Simulation summary

DFT-r2SCAN gives Sn$_{2}$BiSb$_{3}$Te$_{8}$ (Pm, #6) an average distance between Sn and its 6 nearest neighbours of 3.112 angstrom.

DFT-r2SCAN predicts that PdAu$_{2}$ (I4/mmm, #139) has a mean density of states in a window of roughly ±0.2 eV centred on E$_{F}$ of 0.365 states/eV per atom and a mean carrier speed at the Fermi energy of 8.432 10⁵ m/s.

DFT-r2SCAN predicts that AlIn2Ga2P3As2 (Cm) has a reciprocal of the direction-averaged inverse hole effective mass of 0.191 mₑ.

HSE06@PBE gives the (100) surface of Li2CaGeO4 (I-42m) (12.8 Å film) an ionization potential (IP) of 8.39 eV.

DFT-PBE predicts that a (111)-oriented antifluorite Na$_{2}$S surface (Fm-3m, #225) (3.8 Å thick film) has an ionization potential (IP) of 3.98 eV.

DFT (LDA) predicts that a substitutional C impurity at the B site (site 2 of 3) in MoB$_{2}$ (P6$_{3}$/mmc, #194) (C doping level: 12.5%) has a mean density of states in a window of roughly ±0.4 eV centred on E$_{F}$ of 0.376 states/eV per atom.

DFT-PBEsol gives a (10-10)-oriented Ti$_{3}$CN$_{2}$ surface (P-3m1, #164) (7.9 Å thick film) a computed VBM–CBM gap of 0.00 eV.

DFT-PBEsol gives a (100)-oriented MnFeGe$_{2}$ surface (P2$_{1}$, #4) (13.9 Å thick film) a mean density of states in a window of roughly ±0.2 eV centred on E$_{F}$ of 0.725 states/eV per atom, a spin polarisation of the electronic states near the Fermi level of -41.93 % and a maximum local spin moment of 2.869 Bohr magnetons.

DFT-r2SCAN gives the (100) surface of TiIrSi2 (Pmn21) (5.9 Å film) a mean density of states in a window of roughly ±0.2 eV centred on E$_{F}$ of 0.556 states/eV per atom.

DFT-r2SCAN predicts that Zn$_{2}$Cd$_{2}$TeSe$_{2}$S (P2, #3) has an electron band mass of 0.12 mₑ.

DFT-PBEsol gives a (11-20)-oriented ordered InP$_{0.5}$Sb$_{0.5}$ surface (R3m, #160) (6.6 Å thick film) an E$_{vac}$ − E$_{CBM}$ of 4.60 eV.

DFT-PBEsol predicts that a (001)-oriented Mo$_{2}$C surface (Pbcn, #60) (5.2 Å thick film) has a mean density of states in a window of roughly ±0.2 eV centred on E$_{F}$ of 0.694 states/eV per atom.